Computed values

We ran transition-state theory with Eckart tunneling on PW6B95-D3(BJ)//ωB97X-D3(BJ) (ωB97X-V for some structures) on the vapor-phase conversion of MoOCl$_4$ and AlH$_3$ into MoH(O)Cl$_3$ and AlH$_2$Cl by exchange of ligands (remark: not checked against measurements; in ωB97M-V at 300 °C it's limited by collisions, so only an upper bound; overstated, as the saddle lies below the reactants) and found that its log10(k$_∞$/cm³ molecule⁻¹ s⁻¹) at 100 °C is -9.4, its log10(k$_∞$/cm³ molecule⁻¹ s⁻¹) at 200 °C is -9.3, its log10(k$_∞$/cm³ molecule⁻¹ s⁻¹) at 300 °C is -9.3 and its log10(k$_∞$/cm³ molecule⁻¹ s⁻¹) at 400 °C is -9.2.

When wurtzite GaN containing 33.3 at.% scandium relative to total cations ((0001) film at -3% biaxial strain, one quasi-random Ga32Sc16N48 cell) is calculated with DFT-PBEsol (remark: not checked against measurements), the longitudinal acoustic velocity along c (open circuit) is 7.56 km s⁻¹.

When the reaction NH2N* → NH2* + N* on Ru(10-15) is calculated with r2SCAN+rVV10//rev-vdW-DF2 (remark: the same calculation in rev-vdW-DF2 missed its lab check), the activation energy from the adsorbed reactant is 0.28 eV.

When an O atom (bonded to 3 In at 2.05 to 2.21 Å) in non-crystalline In–Ga–Zn oxide with [In]:[Ga]:[Zn] = 10:1:1 (defect-free, quenched sample 3) is calculated with DFT-r2SCAN (remark: such values missed their lab check; a learned potential made the glass), the ¹⁷O quadrupole coupling constant (C_Q) is 5.73 MHz and the η$_Q$ is 0.86.